According to r2SCAN meta-GGA, BaTiSb [P4/nmm, tetragonal] has a calculated band gap E_g of 0.00 eV.